r²SCAN run on amorphous ternary oxide containing gallium and zinc in a mole ratio of 1 to 2, O atom (bonded to 2 Ga and 1 Zn; 3.70 Å from the defect) at an O vacancy holding two H (charge +2; as one H on metal and a hydroxyl; the missing O was bonded to 1 Ga and 3 Zn; nearest metals Zn at 1.7 Å, Zn at 2.0 Å, Zn at 2.9 Å, Ga at 3.0 Å and Zn at 3.1 Å) (remark: such values missed their lab check; a learned potential made the glass; includes a lasting rearrangement of the glass) finished: C_Q(¹⁷O) = 5.03 MHz, electric-field-gradient (EFG) asymmetry η = 0.28
r²SCAN run on amorphous In-Ga-Zn oxide (In:Ga:Zn = 2:1:3), O atom (bonded to 1 In, 1 Ga and 2 Zn; 3.15 Å from the defect) at an O vacancy (charge +2; the missing O was bonded to 3 In and 1 Zn; nearest metals In at 2.2 Å, Zn at 2.4 Å, In at 2.4 Å, In at 2.5 Å and Zn at 2.8 Å) (remark: such values missed their lab check; a learned potential made the glass) finished: C_Q(¹⁷O) = 3.12 MHz, electric-field-gradient (EFG) asymmetry η = 0.70
r2SCAN with semicore states run on amorphous InGaZnO_x (In/Ga/Zn molar ratio 3/2/1), O atom (bonded to 3 In and 1 Ga at 1.89 to 2.36 Å), defect-free, melt-quenched sample 5 (remark: such values missed their lab check; a learned potential made the glass) finished: C_Q(¹⁷O) = 3.14 MHz
LAK on r2SCAN geometries run on amorphous InGaZnO_x (In/Ga/Zn molar ratio 2/3/1), O atom (bonded to 1 In and 2 Ga; 3.76 Å from the defect) at an O vacancy holding one H (charge +1; as H on metal; the missing O was bonded to 1 In, 2 Ga and 1 Zn; nearest metals Ga at 1.8 Å, Zn at 2.2 Å, In at 2.4 Å, Ga at 3.1 Å and Zn at 3.5 Å) (remark: such values missed their lab check; a learned potential made the glass; includes a lasting rearrangement of the glass) finished: C_Q(¹⁷O) = 3.14 MHz
HSE06 on r2SCAN geometries run on amorphous InGaZnO_x (In/Ga/Zn molar ratio 5/1/6), O atom (neighbours Zn at 2.01 Å (which has 4 O), Zn at 2.03 Å (5 O), Zn at 2.04 Å (3 O), Zn at 2.05 Å (5 O); 3.37 Å from the defect) at an O vacancy with one H 2.4 Å away (charge -1; as H on metal; the missing O was bonded to 1 In and 2 Zn; the metals nearest to the vacant site are Zn at 1.5 Å, Zn at 1.6 Å, In at 2.4 Å, Zn at 2.8 Å and Zn at 2.9 Å) (remark: such values missed their lab check; a learned potential made the glass; it may ionize in a larger cell; metals trap two of the electrons, and in HSE06 such forms are almost never as stable as charge +1) finished: C_Q(¹⁷O) = -1.78 MHz, electric-field-gradient (EFG) asymmetry η = 0.86
HSE06 on r2SCAN geometries run on amorphous ternary oxide containing indium and zinc in a mole ratio of 2 to 1, O atom (bonded to 3 In and 1 Zn; 3.41 Å from the defect) at interstitial H (charge -1; as a hydroxyl; nearest metals In at 2.4 Å, In at 2.6 Å, Zn at 2.7 Å, Zn at 2.7 Å and In at 2.8 Å) (remark: such values missed their lab check; a learned potential made the glass; it may ionize in a larger cell; metals trap two of the electrons, and in HSE06 such forms are almost never as stable as charge +1) finished: C_Q(¹⁷O) = -1.62 MHz
HSE06 on r2SCAN geometries run on amorphous Ga-Zn oxide (Ga:Zn = 2:1), O atom (bonded to 1 Ga and 2 Zn; 2.41 Å from the defect) at an O vacancy (charge 0; the missing O was bonded to 2 Ga and 2 Zn; nearest metals Ga at 1.6 Å, Ga at 1.8 Å, Zn at 2.5 Å, Zn at 2.6 Å and Zn at 2.8 Å) (remark: such values missed their lab check; a learned potential made the glass) finished: C_Q(¹⁷O) = 5.60 MHz
HSE06 on r2SCAN geometries run on amorphous Ga2O3, O atom (bonded to 3 Ga; 2.64 Å from the defect) at an O vacancy holding one H (charge +1; as H on metal; the missing O was bonded to 3 Ga; nearest metals Ga at 1.6 Å, Ga at 2.8 Å, Ga at 3.0 Å, Ga at 3.1 Å and Ga at 3.3 Å) (remark: such values missed their lab check; a learned potential made the glass) finished: C_Q(¹⁷O) = 5.05 MHz
HSE06 on r2SCAN geometries run on low-density a-InGaZnO4 model with ρ = 5.24 g·cm⁻³, O atom (bonded to 1 In, 1 Ga and 1 Zn; 3.71 Å from the defect) at an O vacancy with one H 2.3 Å away (charge +1; as H on metal; the missing O was bonded to 1 In, 1 Ga and 1 Zn; the metals nearest to the vacant site are In at 2.1 Å, Zn at 2.4 Å, Ga at 3.3 Å, In at 3.5 Å and Zn at 3.7 Å) (remark: such values missed their lab check; a learned potential made the glass; includes a lasting rearrangement of the glass) finished: C_Q(¹⁷O) = 5.92 MHz
LAK on r2SCAN geometries run on amorphous InGaZnO_x (In/Ga/Zn molar ratio 1/3/6), O atom (bonded to 1 Ga and 3 Zn; 3.06 Å from the defect) at interstitial H (charge -1; as a hydroxyl; nearest metals Zn at 2.3 Å, Zn at 2.3 Å, Zn at 2.6 Å, Zn at 2.7 Å and In at 2.8 Å) (remark: such values missed their lab check; a learned potential made the glass; metals trap two of the electrons, and in HSE06 such forms are almost never as stable as charge +1; the sign means little, as η is near 1) finished: C_Q(¹⁷O) = 2.88 MHz
HSE06 on r2SCAN geometries run on amorphous In-Ga-Zn oxide (In:Ga:Zn = 1:1:4), O atom (bonded to 1 In and 3 Zn; 2.43 Å from the defect) at an O vacancy (charge +2; the missing O was bonded to 1 Ga and 2 Zn; nearest metals Zn at 2.1 Å, Zn at 2.3 Å, Ga at 2.9 Å, Zn at 3.1 Å and Zn at 3.2 Å) (remark: such values missed their lab check; a learned potential made the glass) finished: C_Q(¹⁷O) = 2.67 MHz
LAK on r2SCAN geometries run on amorphous InGaZnO_x (In/Ga/Zn molar ratio 1/4/1), O atom (bonded to 3 Ga; 3.10 Å from the defect) (the higher in coupling of 2 such) at interstitial H (charge -1; as H on metal; nearest metals Ga at 1.7 Å, Ga at 1.8 Å, Ga at 2.6 Å, Zn at 2.7 Å and In at 3.1 Å) (remark: such values missed their lab check; a learned potential made the glass; usually not the lowest form at this charge) finished: C_Q(¹⁷O) = 5.67 MHz
r²SCAN run on amorphous In-Ga-Zn oxide (In:Ga:Zn = 3:1:1), O atom (bonded to 3 In and 1 Ga; 2.60 Å from the defect) at an O vacancy with one H 2.8 Å away (charge -1; as H on metal; the missing O was bonded to 3 In and 1 Ga; the metals nearest to the vacant site are Ga at 1.4 Å, In at 2.0 Å, In at 2.5 Å, In at 3.6 Å and Ga at 3.9 Å) (remark: such values missed their lab check; a learned potential made the glass; metals trap two of the electrons, and in HSE06 such forms are almost never as stable as charge +1) finished: C_Q(¹⁷O) = -2.78 MHz, electric-field-gradient (EFG) asymmetry η = 0.45
r2SCAN with semicore states run on amorphous In2O3, O atom (bonded to 4 In at 2.10 to 2.43 Å), defect-free, melt-quenched sample 5 (remark: such values missed their lab check; a learned potential made the glass) finished: C_Q(¹⁷O) = -2.84 MHz
LAK on r2SCAN geometries run on amorphous ternary oxide containing gallium and zinc in a mole ratio of 5 to 1, O atom (bonded to 3 Ga; 2.41 Å from the defect) at interstitial H (charge -1; as H on metal; nearest metals Zn at 1.6 Å, Ga at 1.7 Å, Ga at 3.0 Å, Ga at 3.1 Å and Ga at 3.6 Å) (remark: such values missed their lab check; a learned potential made the glass; usually not the lowest form at this charge) finished: C_Q(¹⁷O) = 5.14 MHz
HSE06 on r2SCAN geometries run on amorphous Ga-Zn oxide (Ga:Zn = 1:1), O atom (bonded to 2 Ga and 1 Zn; 3.98 Å from the defect) at an O vacancy holding one H (charge +1; as H on metal; the missing O was bonded to 2 Ga and 1 Zn; nearest metals Ga at 1.8 Å, Zn at 2.0 Å, Ga at 3.1 Å, Ga at 3.5 Å and Zn at 3.6 Å) (remark: such values missed their lab check; a learned potential made the glass) finished: C_Q(¹⁷O) = 5.02 MHz
LAK on r2SCAN geometries run on amorphous ternary oxide containing indium and gallium in a mole ratio of 1 to 1, O atom (bonded to 3 Ga; 2.95 Å from the defect) at interstitial H (charge -1; as a hydroxyl; nearest metals In at 2.4 Å, Ga at 2.6 Å, In at 2.8 Å, Ga at 3.1 Å and Ga at 3.3 Å) (remark: such values missed their lab check; a learned potential made the glass; metals trap two of the electrons, and in HSE06 such forms are almost never as stable as charge +1; the sign means little, as η is near 1) finished: C_Q(¹⁷O) = 3.56 MHz
HSE06 on r2SCAN geometries run on amorphous ternary oxide containing indium and zinc in a mole ratio of 1 to 5, O atom (bonded to 1 In and 3 Zn; to 1 In and 2 Zn without the defect; 3.02 Å from the defect) at interstitial H (charge -1; as a hydroxyl; nearest metals Zn at 2.5 Å, Zn at 2.6 Å, Zn at 2.6 Å, Zn at 2.7 Å and In at 2.7 Å) (remark: such values missed their lab check; a learned potential made the glass; it may ionize in a larger cell; metals trap two of the electrons, and in HSE06 such forms are almost never as stable as charge +1; includes a lasting rearrangement of the glass) finished: C_Q(¹⁷O) = 1.84 MHz
HSE06 on r2SCAN geometries run on amorphous ternary oxide containing indium and zinc in a mole ratio of 1 to 3, O atom (bonded to 4 Zn; 3.39 Å from the defect) at an O vacancy holding one H (charge -1; as H on metal; the missing O was bonded to 2 In and 2 Zn; nearest metals Zn at 2.1 Å, In at 2.2 Å, In at 2.3 Å, Zn at 2.8 Å and Zn at 3.0 Å) (remark: such values missed their lab check; a learned potential made the glass; it may ionize in a larger cell; metals trap two of the electrons, and in HSE06 such forms are almost never as stable as charge +1) finished: C_Q(¹⁷O) = 2.47 MHz
LAK on r2SCAN geometries run on amorphous In-Ga oxide (In:Ga = 2:1), O atom (bonded to 1 In and 2 Ga; 2.41 Å from the defect) at an O vacancy holding one H (charge -1; as H on metal; the missing O was bonded to 1 In and 2 Ga; nearest metals In at 1.5 Å, Ga at 2.1 Å, Ga at 2.1 Å, In at 3.2 Å and Ga at 3.4 Å) (remark: such values missed their lab check; a learned potential made the glass; the structure isn't a minimum in HSE06; it may ionize in a larger cell; metals trap two of the electrons, and in HSE06 such forms are almost never as stable as charge +1) finished: C_Q(¹⁷O) = 5.38 MHz
r2SCAN with semicore states run on amorphous ternary oxide containing indium and zinc in a mole ratio of 1 to 2, O atom (bonded to 1 In and 3 Zn at 1.98 to 2.17 Å), defect-free, melt-quenched sample 7 (remark: such values missed their lab check; a learned potential made the glass; the sign means little, as η is near 1) finished: C_Q(¹⁷O) = -2.96 MHz
r2SCAN with semicore states run on amorphous InGaZnO_x (In/Ga/Zn molar ratio 10/1/1), O atom (bonded to 4 In at 2.18 to 2.24 Å), defect-free, melt-quenched sample 7 (remark: such values missed their lab check; a learned potential made the glass) finished: C_Q(¹⁷O) = -3.58 MHz
LAK on r2SCAN geometries run on amorphous InGaZnO_x (In/Ga/Zn molar ratio 1/2/1), O atom (bonded to 3 Ga at 1.85 to 1.93 Å), defect-free, melt-quenched sample 5 (remark: such values missed their lab check; a learned potential made the glass) finished: C_Q(¹⁷O) = 4.24 MHz
LAK on r2SCAN geometries run on amorphous In-Ga oxide (In:Ga = 1:5), O atom (bonded to 3 Ga; 3.05 Å from the defect) at an O vacancy (charge 0; the missing O was bonded to 3 Ga; nearest metals Ga at 1.7 Å, Ga at 2.2 Å, Ga at 2.2 Å, Ga at 3.4 Å and Ga at 3.5 Å) (remark: such values missed their lab check; a learned potential made the glass; includes a lasting rearrangement of the glass) finished: C_Q(¹⁷O) = 4.59 MHz
LAK on r2SCAN geometries run on amorphous InGaZnO_x (In/Ga/Zn molar ratio 3/1/2), O atom (bonded to 2 In and 2 Zn; 2.87 Å from the defect) at an O vacancy holding one H (charge -1; as H on metal; the missing O was bonded to 3 In; nearest metals In at 1.9 Å, In at 2.2 Å, In at 2.2 Å, Zn at 3.5 Å and Zn at 3.5 Å) (remark: such values missed their lab check; a learned potential made the glass; it may ionize in a larger cell; metals trap two of the electrons, and in HSE06 such forms are almost never as stable as charge +1; includes a lasting rearrangement of the glass) finished: C_Q(¹⁷O) = 1.54 MHz
HSE06 on r2SCAN geometries run on amorphous InGaZnO_x (In/Ga/Zn molar ratio 2/1/1), O atom (neighbours Zn at 2.01 Å (which has 4 O), In at 2.15 Å (6 O), In at 2.16 Å (6 O), In at 2.18 Å (5 O); 2.27 Å from the defect) at an O vacancy holding one H (charge +1; as H on metal; the missing O was bonded to 3 In and 1 Zn; nearest metals In at 2.0 Å, Zn at 2.0 Å, In at 2.3 Å, In at 2.4 Å and Ga at 3.2 Å) (remark: such values missed their lab check; a learned potential made the glass) finished: C_Q(¹⁷O) = -2.75 MHz, electric-field-gradient (EFG) asymmetry η = 0.16
HSE06 on r2SCAN geometries run on amorphous ternary oxide containing indium and gallium in a mole ratio of 3 to 1, O atom (of a hydroxyl; neighbours Ga at 1.88 Å (which has 5 O), In at 2.16 Å (6 O), In at 2.63 Å (6 O); H at 0.991 Å; 0.99 Å from the defect) at interstitial H (charge -1; as a hydroxyl; nearest metals Ga at 2.3 Å, Ga at 2.4 Å, In at 2.8 Å, In at 3.0 Å and In at 3.1 Å) (remark: such values missed their lab check; a learned potential made the glass; it may ionize in a larger cell; metals trap two of the electrons, and in HSE06 such forms are almost never as stable as charge +1; the sign means little, as η is near 1) finished: C_Q(¹⁷O) = 5.70 MHz, electric-field-gradient (EFG) asymmetry η = 0.76
HSE06 on r2SCAN geometries run on amorphous In-Ga-Zn oxide (In:Ga:Zn = 5:1:3), O atom (bonded to 3 In and 1 Zn; to 4 In and 1 Zn without the defect; 3.01 Å from the defect) at an O vacancy (charge 0; the missing O was bonded to 2 In and 2 Zn; nearest metals Zn at 1.5 Å, In at 1.9 Å, In at 2.0 Å, Zn at 2.9 Å and Zn at 3.5 Å) (remark: such values missed their lab check; a learned potential made the glass; the structure isn't a minimum in HSE06) finished: C_Q(¹⁷O) = 2.99 MHz
LAK on r2SCAN geometries run on amorphous ternary oxide containing indium and gallium in a mole ratio of 1 to 2, O atom (bonded to 3 Ga; 2.89 Å from the defect) at an O vacancy holding two H (charge +2; as one H on metal and a hydroxyl; the missing O was bonded to 3 Ga; nearest metals Ga at 2.0 Å, Ga at 2.1 Å, Ga at 2.3 Å, Ga at 2.8 Å and Ga at 3.1 Å) (remark: such values missed their lab check; a learned potential made the glass) finished: C_Q(¹⁷O) = 5.41 MHz
r2SCAN with semicore states run on amorphous In-Ga-Zn oxide (In:Ga:Zn = 2:1:2), O atom (bonded to 2 In, 1 Ga and 1 Zn at 1.93 to 2.20 Å), defect-free, quenched sample 7 (remark: such values missed their lab check; a learned potential made the glass) finished: C_Q(¹⁷O) = -3.36 MHz
r2SCAN with semicore states run on amorphous ternary oxide containing gallium and zinc in a mole ratio of 1 to 5, O atom (bonded to 3 Ga at 1.87 to 1.92 Å), defect-free, melt-quenched sample 7 (remark: such values missed their lab check; a learned potential made the glass) finished: C_Q(¹⁷O) = 4.43 MHz